Calculations on the reaction O-H* + MoO2Cl2 → O-MoO2Cl* + HCl at a full inhibitor layer of (dimethylamino)trimethylsilane (bound by SiMe3(NMe2) + H* → SiC3H9* + C2H7N; 3.9 per nm²), less one molecule per cell, on amorphous Ta2O5 with 4.7 OH/nm² (1.27 nm² cell) with r²SCAN+rVV10 (remark: one patch of a glass that a learned potential made; the slab has a lower form) yield an interatomic distance between the reacting hydrogen and chlorine atoms at the transition state of 1.45 angstrom, an interatomic distance between the reacting molybdenum and oxygen atoms at the transition state of 1.92 angstrom, an interatomic distance between the reacting oxygen and hydrogen atoms at the transition state of 1.34 angstrom and an interatomic distance between the reacting molybdenum and chlorine atoms at the transition state of 2.93 angstrom.
With PBE0-D3(BJ)/SMD//B3LYP-D4, we obtain for the aqueous reaction Si(NH2)2F-NH2 + HF + H3O⁺ (Si–N cleavage, silicon nitride cluster model) (3 further explicit waters, etchant at 1 mol/L, its parts already together, associative path) (remark: this method missed its lab check; a lower path may exist; ωB97M-V's Si-N barriers are far below those from measured etch rates) a Gibbs energy of activation at 25 °C taken as the largest increase from the reactants or any preceding minimum of 57.0 kJ mol⁻¹ and a log10 k (Eyring, per bond, k in s⁻¹, 25 °C, 1 M preassociated etchant) of 2.8.
Calculations on perovskite SrTiO3 with 1 Ba for Sr in 4 formula units ((110) film at 0% biaxial strain, space group Pm, pseudocubic axes a ≤ b) with r²SCAN+rVV10 (remark: not checked against measurements; for one orientation of the dopants) yield a unit cell parameter a of 3.925 angstrom, a unit cell parameter b of 3.925 angstrom, a c of 3.924 angstrom, a volume per formula unit of 60.47 Å^3, an avg. ∠M–X–M (X = anion linking MX₆ octahedra) of 175.3 degrees and a largest deviation of α, β or γ from 90° of 0.1 degrees.
Calculations on CHNHC(ads) → CHNC(ads) + H(ads) on the Ru(10-11) surface with RPBE//rev-vdW-DF2 (remark: not checked against measurements) yield an energy of reaction with all species adsorbed separately of -0.02 eV.
With r2SCAN, we obtain for C on N's site next to interstitial H in β-Si3N4 (P63/m) (charge 0, on the N site with 3 Si at 1.73 to 1.74 Å, atom: C with 1 H at 1.11 Å and 3 Si at 1.82 Å, part of the defect) a ground-state Bader charge of C of -2.15 e.
Calculations on the fifth transition state in the aqueous cleavage of the Ta-O bond of TaO(OH)2-OTaO(OH)2 (a cluster model of Ta2O5) by two HF (3 further explicit waters, etchant at 1 mol/L, its parts already together, a path on which the metal first binds the new group; at this point: 2 H transfers) with ωB97M-V/SMD//B3LYP-D4 yield a WBI of the Ta–O bond to the leaving group of 0.34, an intrinsic atomic orbital (IAO) charge on the Ta center of 2.07 e and an IAO partial charge of the leaving oxygen atom of -0.77 e.
Calculations on the reaction O-H* + SiH3(NSi2H6) → O-SiH2(NSi2H6)* + H2 (first ligand exchange) on hydroxylated α-cristobalite SiO2(101) (single silanols, 4.9 OH/nm²) (1.63 nm² cell) with HSE06-D3(BJ)//r²SCAN+rVV10 (remark: not checked against measurements; includes a rearrangement after desorption) yield a desorption energy of the gas-phase product of -0.13 eV.
Calculations on the gas-phase ligand exchange BCl3 + Al(CH3)3 → BCl2CH3 + Al(CH3)2Cl with ωB97X-D3(BJ) yield a ΔS‡ (298 K, 1 bar, singlet path, vs. separated reactants) of -171.8 J/(mol K) and a ZPE contribution to ΔH‡ relative to the separated reactants on the singlet surface of 5.7 kJ mol⁻¹.
With PBEsol, we obtain for the band of the bend of CH bonded to two C (mixed with the bend of CH bonded to two C and Cu; bend of NH bonded to C and two Cu; the 2nd highest in wavenumber of 8 such; one mode per cell) at the reacting site after the step aniline → NHPh* + H* (aniline dissociates at a bond to H) on Cu(111) (clean) (0.9 nm² cell) (remark: not checked against measurements; the product may have lower forms) a per-cell infrared absorption intensity for light polarized normal to the surface of 0.8 km/mol.
Calculations on the Σ59 (3 3 10)[1-10] symmetric tilt grain boundary in bcc W with RPBE (remark: the same calculation in r2SCAN missed its lab check) yield a grain boundary formation energy of 2.473 J/m².
With r²SCAN with a full core hole, we obtain for an O atom (neighbours In at 2.11 Å (which has 6 O), In at 2.17 Å (6 O), In at 2.17 Å (6 O)) in a-In-Ga-O (cation ratio In:Ga = 3:1) (defect-free, quenched sample 4, 1 eV broadening, energy scale calibrated to ZnO's measured peak) (remark: not checked against measurements; a learned potential made the glass) a X-ray absorption cross-section σ at O K-edge peak 1 of 2 of 1.13 Mb and a peak absorption cross section at the oxygen K edge (2nd peak out of 2) of 0.90 Mb.
With optB88-vdW, we obtain for SnCl4 adsorbed on a bare TiSi2 (C54) (001) slab (coverage 0.64 per nm², reacted: split into SnCl2 (on Si and Ti) and 2 × Cl (on Ti), 2 Sn-Cl bonds opened) (remark: not checked against measurements; the thin slab distorts; the surface is metastable, as it has a lower form; other products may be lower) a ΔE_ads, reactive, from the gas phase (exothermic < 0) of -6.86 eV.
With TASK, we obtain for a Ga vacancy near the interface of Al2O3 on GaN(0001) (0.8 Å into the GaN from interface 1, the Ga face, (0001), of GaN against Al2O3, at a site bonded to 3 N + 1 O) (remark: one site in one model; shallow levels aren't counted; the defect moves or rebonds away from this site; includes a wider rearrangement of the stack) a stable defect charge at E_F − E_V = 0, with E_V that of GaN of 3 e and a stable charge state at the CBM of GaN of -3 e.
Calculations on lone cobalt atom on a free-standing one-layer 1T-HfS2 membrane with two S vacancies, one in each face and as near each other as possible (where it lands, in a periodic sheet of 46 atoms) with r²SCAN+rVV10 (remark: the spin state depends on the k-mesh) yield an absolute HOMO level on the vacuum scale, atom side of -5.13 eV and an absolute LUMO level on the vacuum scale, atom side of -4.98 eV.
With r2SCAN, we obtain for an O atom (bonded to 1 In, 1 Ga and 1 Zn; 3.36 Å from the defect) at interstitial H (charge -1; as H on metal; nearest metals Zn at 1.8 Å, In at 1.8 Å, Ga at 2.6 Å, Zn at 2.9 Å and Zn at 3.0 Å) in amorphous InGaZnO_x (In/Ga/Zn molar ratio 1/3/2) (remark: such values missed their lab check; a learned potential made the glass; usually not the lowest form at this charge) a ¹⁷O NMR quadrupolar coupling parameter C_Q of 5.74 MHz and an EFG asymmetry parameter η of 0.47.
Calculations on As on Hf's site in monoclinic HfO2 (P21/c) (charge -2, spin 1/2, about C1 symmetry, nucleus: O with 3 Hf at 2.05 to 2.14 Å, 2.37 Å from the atom with the most spin) with r²SCAN on HSE06 geometries (remark: this charge is never the stable one; in a test radical the isotropic part was over 25% off the all-electron value) yield an isotropic ¹⁷O HFCC of -27.3 MHz and an anisotropic part b of the ¹⁷O hyperfine interaction (A∥ = a_iso + 2b) of -5.49 MHz.
Calculations on an O atom (bonded to 3 In; 3.65 Å from the defect) at interstitial H (charge +1; as a hydroxyl; nearest metals Zn at 2.3 Å, Zn at 2.3 Å, Zn at 2.5 Å, In at 2.6 Å and Ga at 2.9 Å) in InGaZnO4 (amorphous) with HSE06 on r²SCAN geometries (remark: such values missed their lab check; a learned potential made the glass) yield a ¹⁷O NMR quadrupolar coupling parameter C_Q of 5.33 MHz.
With r²SCAN+rVV10, we obtain for the reaction Si-C + H2O → Si-OH + H-C of one molecule with one Si-C bond in a-SiC:H with 42 at.% H (modeled as Si40C44H60) (at one 1.9 Å bond picked as typical, with the attacked Si bonded to 4 C, and the leaving C to 2 H and 2 Si at angles of 106°, 108° and 109° to the bond, at the transition state) (remark: the glass is a bond-switching model) an imaginary frequency (rest of the glass fixed) of 884 1/cm, a distance of the departing carbon atom from the attacked silicon atom of 2.40 angstrom, an interatomic distance from the attacked Si center to the O of the reacting molecule of 1.95 angstrom, an O(molecule)–H(transferred) distance of 1.27 angstrom and a distance between the leaving C and the transferred H of 1.26 angstrom.
With r²SCAN with HSE06 band edges, we obtain for a Si atom occupying a Ga lattice site in zinc-blende gallium arsenide (in the growth that favours it most, with chemical potentials relative to the elements of -0.16 eV for Si and -0.82 eV for Ga) (remark: not checked against measurements) an E_form at the VBM (q = +1) of -0.33 eV, an E_form at the VBM (q = -1) of 3.07 eV and a ΔH_f (E_F = E_VBM + E_g/2) of 0.35 eV.
Calculations on an isolated pair of neutral Rh and Tl atoms (lowest electronic state found, head-on collision, by centre-of-mass energy) with scalar-relativistic MP2 (remark: not checked against measurements; lacks spin-orbit coupling, which matters here) yield a distance of closest approach r_0 at E = 30 eV of 1.515 angstrom and a distance of closest approach r_0 at E = 100 eV of 1.252 angstrom.
With r²SCAN+rVV10, we obtain for a short-circuited capacitor of tetragonal P4mm KNbO3(001) with TiC(001) electrodes (16 cation planes thick, ending in NbO2 below and KO above, rock-salt TiC strained to fit the film, abrupt single-domain model, polarized away from the top interface, planes counted from the interface that the polarization points away from) (remark: not checked against measurements; the electrode is strained by up to 8.1%) an out-of-plane polar off-centering of cations relative to anions in cation plane 7 of 0.04 angstrom, an out-of-plane polar off-centering of cations relative to anions in cation plane 8 of 0.07 angstrom, an out-of-plane polar off-centering of cations relative to anions in cation plane 9 of 0.04 angstrom, an out-of-plane polar off-centering of cations relative to anions in cation plane 10 of 0.07 angstrom, an out-of-plane polar off-centering of cations relative to anions in cation plane 11 of 0.03 angstrom and an out-of-plane polar off-centering of cations relative to anions in cation plane 12 of 0.05 angstrom.
With ωB97M-V/SMD//B3LYP-D4, we obtain for the aqueous cleavage of the Si-O bond of SiH2(OSiH3)-OSiH3 (a cluster model of hydrogen silsesquioxane) by F⁻ (3 further explicit waters, etchant at 1 mol/L, associative path) (remark: this method missed its lab check) an electronic complexation energy (reactant complex minus separated reactants) of -23.6 kJ mol⁻¹, an electronic energy ΔE of the addition intermediate referenced to the free reactants of -54.9 kJ mol⁻¹ and an electronic energy of the product complex relative to the isolated reactants of -44.5 kJ mol⁻¹.
With r²SCAN+rVV10, we obtain for wurtzite AlN with 25% Be and 25% Si on the cation sublattice (stress-free, one quasi-random Al24Be12Si12N48 cell) an average effective coordination number of Al of 3.9, a mean interatomic distance from Al to its bonded neighbors of 1.869 angstrom, an average effective coordination number of Be of 3.7, a mean interatomic distance from Be to its bonded neighbors of 1.782 angstrom, an average effective coordination number of Si of 3.9 and a mean interatomic distance from Si to its bonded neighbors of 1.754 angstrom.
With optB88-vdW//rev-vdW-DF2, we obtain for bond scission in SiI2N(C(CH3)(NCH(CH3)2))(CH(CH3)2)* giving iPr-amd* + SiI2* on CoSi(100) with mixed Co/Si termination (iPr-amd: N,N'-diisopropylacetamidinate) (remark: the same calculation in rev-vdW-DF2 missed its lab check; the barrier may be too low, as DFT didn't follow the whole path) an activation energy from the adsorbed reactant of 0.33 eV.
Calculations on an In atom (with a share of the trapped electrons; neighbours O at 2.11, 2.18 and 2.29 Å; nearest metal Zn at 2.67 Å; 4.36 Å from the defect) at interstitial H (charge -1; as a hydroxyl; nearest metals Ga at 2.3 Å, In at 2.7 Å, In at 2.7 Å, Zn at 3.1 Å and In at 3.2 Å) in amorphous In-Ga-Zn oxide (In:Ga:Zn = 3:1:2) with r2SCAN (remark: such values missed their lab check, which had only other elements; a learned potential made the glass; metals trap two of the electrons, and in HSE06 such forms are almost never as stable as charge +1; includes a lasting rearrangement of the glass) yield a quadrupole coupling constant C_Q of ¹¹⁵In of -369 MHz and an EFG asymmetry parameter η of 0.73.
Calculations on substitutional As on the B site (As_B) in freestanding monolayer h-BN with HSE06 (remark: such values missed their lab check) yield a (+1/0) donor level above the valence band of -0.44 eV and a (+1/0) charge transition level relative to the vacuum level of -7.01 eV.
With CCSD(T)//ωB97X-D3(BJ), we obtain for the gas-phase ion-pair dissociation e⁻ + V(O)H2 → V(O)H⁺ + H⁻ + e⁻ (remark: not checked against measurements; some of this molecule's thresholds have a large triples correction) a thermochemical threshold at 0 K of 9.86 eV.
Calculations on ZrO2:La (Pca2₁, 6.25% cation-site substitution, 1.56% of O sites vacant for charge balance) ((001) film at -3% biaxial strain, one quasi-random Zr30La2O63 cell, single domain, axis 1 the long one and 3 along the polarization as counted from fluorite) with PBEsol (remark: not checked against measurements; functionals disagree widely) yield an effective d33 of a film clamped by its substrate, along the film normal of -1.35 pm/V.
Calculations on Al-segregated Cu(111)/Ti(0001) coincidence interface (one solute atom per 0.66 nm², matched at 4:3 surface cells, rotated by 30°, Ti strained by -0.6% and -0.6%) with RPBE (remark: the same calculation in r2SCAN missed its lab check; an idealized interface, with no sites tried inside the Ti; the conductor would break within itself first) yield a solute-induced change in the work of separation per solute atom in the Rice-Wang model, solute on the Cu side after fracture (negative = embrittling) of -0.01 eV.
Calculations on Zr_Al at the Σ5 (310)[001] STGB of CsCl-type NiAl (substituting on the most compressed Al site, one solute atom per 0.78 nm²) with r2SCAN (remark: not checked against measurements) yield a solute binding energy relative to a substitutional site in bulk NiAl, negative if bound of -0.22 eV.
With PBEsol on HSE06 geometries, we obtain for a Pt–O defect pair (Pt_Si–O_i) in silicon-I (charge +1, spin 1/2, about Cs symmetry, nucleus: Si with 4 Si at 2.35 to 2.37 Å, 4.01 Å from the atom with the most spin, mean of 2 alike) (remark: probably depends on the cell's size) an atomic spin population (Voronoi partitioning) of 0.027 electrons.
With r²SCAN+rVV10 on rev-vdW-DF2 geometries, we obtain for an ordered monolayer of the thiol C11H25NS (R-SH → RS* + ½ H2, R = 11-aminoundecyl) on unmodified gold (111) (5.49 molecules per nm², 2 per cell) (remark: this kind of calculation missed its lab check; without the metal adatoms that real thiolates bind; such changes were mostly too negative; without the herringbone reconstruction) a ΔWF upon coating of -0.62 eV.